First-principles data

## monoclinic Sr2SiO4, substitutional Ir on the Si site (Ir_Si), 1 in 4
HSE06 results
theoretical width of the largest electronic gap close to E_F: 2.430 eV
theoretical electronic gap between occupied and empty levels: 2.430 eV
total magnetization of the cell: 3 μ_B

## Cd5ZnTe6 in P31m, (10-10) surface, 6.8 Å film
r2SCAN results
E_vac − E_VBM: 5.66 eV

## PtTi2 in I4/mmm, substitutional Ag on the Pt site (Ag_Pt), 1 in 9
r2SCAN results
N(E) within ~0.4 eV of E_F: 0.646 states/eV per atom

## Au2AgNi9C3 in P-3m1
SevenNet-0 (machine-learned potential) results
V/N: 11.4 A^3/atom

## Pt7Mn in I4/mmm, neutral O interstitial (O_i), 32-atom cell
PBEsol results
N(E) within ~0.4 eV of E_F: 1.041 states/eV per atom
spin polarization around the Fermi energy: 0.88 %
largest atomic spin magnetic moment: 3.810 μ_B

## SnCaLi (11-20) surface in P-6m2, 7.3 Å film
WC results
remark: doubtful: it includes the strain energy of another functional's geometry
surface energy per unit area: 0.89 J/m^2

## Ni3Ti-type Pd3Ti, substitutional Pb on the Ti site (Pb_Ti) (site 2 of 2), 1 in 12
PBEsol results
N(E) within ~0.4 eV of E_F: 0.401 states/eV per atom

## MoV2, (110)-cut slab, about 11 Å thick, with Nb for the outermost V
BEEF-vdW results
N(E) within ~0.2 eV of E_F: 0.849 states/eV per atom

## Cu2Ni2Co (0001) surface in P-3m1, 10.2 Å film
PBEsol results
N(E) within ~0.2 eV of E_F: 0.959 states/eV per atom
spin polarization around the Fermi energy: -61.74 %
largest atomic spin magnetic moment: 1.719 μ_B

## Al3CuCa2 (10-10) surface in P6_3/mmc, 4.8 Å film
r2SCAN results
surface energy per unit area: 0.84 J/m^2

## TiZr6C7 in R-3m
SG4 results
N(E) within ~0.4 eV of E_F: 0.170 states/eV per atom

## AlScGe (100) surface in P4/nmm, 3.9 Å film
r2SCAN results
work function: 4.00 eV

## Ga11Ti5 in P4mm
MACE-MPA-0 (machine-learned potential) results
bulk modulus K: 106 GPa

## Cd4SSe3 (010) surface in C2/m, 3.9 Å film
r2SCAN results
average nearest-neighbor distance: 2.558 Å
height difference between the highest and lowest nuclei in the film: 2.761 Å
separation of the closest pair of atoms: 2.497 Å

## Rh3Se8 in R-3, substitutional Ga on the Rh site (Ga_Rh), 1 in 9
HSE06 results
N(E) within ~0.4 eV of E_F: 0.277 states/eV per atom

## CdMgSTe in R3m, substitutional Mn on the Cd site (Mn_Cd) (next to 1 S and 3 Te), 1 in 8
r2SCAN results
total magnetization of the cell: 5 μ_B
largest atomic spin magnetic moment: 4.311 μ_B